| Crystal | Case | Functional | Remark | Result |
|---|---|---|---|---|
| bare W(110) | reaction Ta(NtBu)(NMe2)3 → Ta(NtBu)(NMe2)2* + NMe2* (Ta(NtBu)(NMe2)3 = (tert-butylimido)tris(dimethylamido)tantalum) at a full inhibitor layer of aniline (bound by aniline → C6H6N* + ½ H2; 2.7 per nm²), less one molecule per cell,, 1.48 nm² cell, gas at 10 Pa | transition-state theory on r2SCAN+rVV10 | not checked against measurements; its electronic state is in doubt; with estimated vibrations | log10 of the pre-exponential factor for the reaction from the adsorbed state in s⁻¹ at 250 °C 9.1; log10 k_fwd (k_fwd in s⁻¹, adsorbed reactant) at 250 °C 1.1 |
| pristine Cu(111) | reaction Ru(tmm)(CO)3 → Ru(tmm)(CO)2* + CO* (Ru(tmm)(CO)3 = tricarbonyl(trimethylenemethane)ruthenium) at a full inhibitor layer of benzotriazole (bound by benzotriazole → C6H4N3* + ½ H2; 4.7 per nm²), 1.48 nm² supercell, gas pressure 10 Pa | transition-state theory on r2SCAN+rVV10 | not checked against measurements; a surface atom is drawn up, over an unknown barrier; from a constrained structure, not a true saddle; with estimated vibrations | log10 of the pre-exponential factor for the reaction from the adsorbed state in s⁻¹ at 250 °C 12.6; log10 k_fwd (k_fwd in s⁻¹, adsorbed reactant) at 250 °C -17.3; log10 of the reaction probability per impingement at T = 250 °C -31.6 |
| a-HfO2 substrate with 6.7 OH per nm² after the Ru(PhEt)(Et-chd) precursor has reacted with a surface O-H group to give bound O-Ru(PhEt)(Et-chd·H) | reaction Ru(PhEt)(Et-chd·H)* + H2 → Ru(Et-chd·H)(H2)* + PhEt (with further changes of bonds), 1.19 nm² supercell, gas pressure 10 Pa | transition-state theory on r2SCAN+rVV10 | not checked against measurements; a lower path may exist; one patch of a glass that a learned potential made; the precursor's own reaction is doubtful; the saddle covers only part of the step; with estimated vibrations | log10 of the pre-exponential factor for the reaction from the adsorbed state in s⁻¹ at 250 °C 11.3; log10 k_fwd (k_fwd in s⁻¹, adsorbed reactant) at 250 °C -0.8 |
| bare Ru(0001) | reaction [C8H18O3P]* + HfCl4 → Cl* + [C8H18O3P]HfCl3* at a full inhibitor layer of octylphosphonic acid (bound by OctPO3H2 → PC8H18O3* + ½ H2; 5.7 per nm²), 1.57 nm² cell, gas at 10 Pa | transition-state theory on r2SCAN+rVV10 | not checked against measurements; a lower path may exist; from a constrained structure, not a true saddle; the top may be a constrained point on the way into the layer; with estimated vibrations | log10 of the pre-exponential factor for the reaction from the adsorbed state in s⁻¹ at 250 °C 12.4; log10 k_fwd (k_fwd in s⁻¹, adsorbed reactant) at 250 °C -21.5 |